Computed values

r2SCAN+rVV10 gives LaAu3Te3 (space group R-3, No. 148) a plasma energy of 0.66 eV, an rms electron group velocity at EF of 4.64 ×10⁵ m/s, a resistivity–mean free path product (ρλ) of 615 ×10⁻¹⁶ Ω m², a lowest free-carrier plasma energy of 0.20 eV, a maximum Drude plasma frequency of 0.79 eV and a ρλ product along the best axis of 437 ×10⁻¹⁶ Ω m².
r2SCAN+rVV10 predicts that MnIrSb6 (space group C2/m, No. 12) has a plasma energy of 2.33 eV, an rms electron group velocity at EF of 4.10 ×10⁵ m/s, a resistivity–mean free path product (ρλ) of 39.7 ×10⁻¹⁶ Ω m², a lowest free-carrier plasma energy of 2.12 eV, a maximum Drude plasma frequency of 2.52 eV and a ρλ product along the best axis of 34.3 ×10⁻¹⁶ Ω m².
r2SCAN+rVV10 gives Fr4CuSb2Cl12 (space group C2/m, No. 12) a plasma energy of 1.07 eV, an rms electron group velocity at EF of 3.48 ×10⁵ m/s, a resistivity–mean free path product (ρλ) of 149 ×10⁻¹⁶ Ω m², a lowest free-carrier plasma energy of 0.23 eV, a maximum Drude plasma frequency of 1.82 eV and a ρλ product along the best axis of 51.9 ×10⁻¹⁶ Ω m².
r²SCAN gives MnRh3Zn2 (space group Cmmm, No. 65) a plasma energy of 3.24 eV, an rms electron group velocity at EF of 3.38 ×10⁵ m/s, a resistivity–mean free path product (ρλ) of 17.8 ×10⁻¹⁶ Ω m², a lowest free-carrier plasma energy of 2.92 eV, a maximum Drude plasma frequency of 3.74 eV and a ρλ product along the best axis of 13.9 ×10⁻¹⁶ Ω m².
r²SCAN gives SrCa11 (space group P6/mmm) a plasma energy of 2.00 eV, an rms electron group velocity at EF of 2.80 ×10⁵ m/s, a resistivity–mean free path product (ρλ) of 40.4 ×10⁻¹⁶ Ω m², a lowest free-carrier plasma energy of 1.95 eV, a maximum Drude plasma frequency of 2.10 eV and a ρλ product along the best axis of 34.1 ×10⁻¹⁶ Ω m².
r²SCAN predicts that Na3Sc2PaS6 (space group C2/m, No. 12) has a plasma energy of 1.18 eV, an rms electron group velocity at EF of 1.61 ×10⁵ m/s, a resistivity–mean free path product (ρλ) of 63.6 ×10⁻¹⁶ Ω m², a lowest free-carrier plasma energy of 0.32 eV, a maximum Drude plasma frequency of 1.44 eV and a ρλ product along the best axis of 43.3 ×10⁻¹⁶ Ω m².
r²SCAN gives Ta2RuPt (space group C2/m, No. 12) a plasma energy of 4.55 eV, an rms electron group velocity at EF of 4.34 ×10⁵ m/s, a resistivity–mean free path product (ρλ) of 11.1 ×10⁻¹⁶ Ω m², a lowest free-carrier plasma energy of 3.43 eV, a maximum Drude plasma frequency of 5.94 eV and a ρλ product along the best axis of 6.67 ×10⁻¹⁶ Ω m².
r²SCAN gives CaScHfPt2 (space group I-4m2, No. 119) a plasma energy of 3.24 eV, an rms electron group velocity at EF of 3.45 ×10⁵ m/s, a resistivity–mean free path product (ρλ) of 17.4 ×10⁻¹⁶ Ω m², a lowest free-carrier plasma energy of 3.19 eV, a maximum Drude plasma frequency of 3.34 eV and a ρλ product along the best axis of 16.3 ×10⁻¹⁶ Ω m².